DFT results

AgAlO2 in P63/mmc, +1% biaxial strain parallel to (0001)
functional: DFT (PBEsol)
a-axis length: 2.911 Å
lattice parameter c: 12.14 Å
ρ_calc: 6.218 g/cm3
mean nearest-neighbour distance: 1.969 Å
shortest bond length from Ag to its first coordination sphere: 2.087 Å
longest Ag bond length in the first coordination shell: 2.087 Å
measured: unstrained AgAlO2 (2H, P63/mmc): a = 2.896, c = 12.219 Å (single crystal, X-ray diffraction)

Ca2NH in P-3m1, [11-20], [1-100] shear strain component = +4.5%
functional: DFT (PBE)
remark: doubtful
lowest zone-center optical phonon frequency (negative if imaginary): 121.1 cm⁻¹

ordered Sn0.1Si0.4Ge0.5 in I-4, -0.5% axial strain in the [001] direction
functional: optB86b-vdW
direction-averaged hole mass m_h (harmonic mean): 0.164 m_e

In2YAlN4 in Pm
functional: PET-OMAD-S (machine-learned potential)
G_H: 48.64 GPa
Young's modulus (Voigt–Reuss–Hill average): 130.5 GPa
Hill-averaged Poisson ratio: 0.341
polycrystalline longitudinal elastic wave velocity v_l: 5.940 km/s
aggregate shear-wave velocity V_S: 2.916 km/s
Debye temperature from elastic constants: 399.2 K

TiTaAl6 in C2/m, +1% biaxial strain parallel to (001)
functional: DFT (PBEsol)
volume: 15.8 Å³ per atom

Nb2CO2, sheet
functional: DFT (PBEsol)
mean nearest-neighbour distance: 2.102 Å
thickness t measured between outermost atomic centres: 4.619 Å
a-axis length: 3.103 Å
average distance from the Nb site to its 6 nearest neighbors: 2.133 Å

ZnPb2O3, sheet
functional: DFT (PBE)
electron affinity: 2.18 eV

Ba2ScTaO6 in P4/mmm, P4/mmm order with 67% unlike pairs
functional: MACE-MPA-0+D3(BJ) (machine-learned potential)
bulk elastic modulus: 151 GPa

Mo2GaC MAX phase in P63/mmc, +2.4% biaxial strain in the (0001) plane, other dimensions held
functional: DFT-LDA
theoretical E_gap: 0.00 eV
measured: unstrained Mo2GaC (MAX phase, P63/mmc): band gap 0 eV (a metal, no gap)

ordered Ta0.25Nb0.75Co2 in R3m, +1.6% axial strain in the [0001] direction
functional: DFT (PBEsol)
net magnetization: 0.23 μB per atom

MnPBr in Pca21, no spin
functional: AM05
remark: doubtful: it includes the strain energy of another functional's geometry
energy referenced to the solution from a ferromagnetic initial guess: 199.9 meV per Mn atom

TiMo2NiSi4 in Pm, -3% axial strain in the [100] direction
functional: DFT (PBE)
a-axis length: 4.624 Å
b-axis length: 4.390 Å
lattice parameter c: 5.426 Å
ρ_calc: 6.233 g/cm3
mean nearest-neighbour distance: 2.413 Å
shortest bond length from Ni to its first coordination sphere: 2.290 Å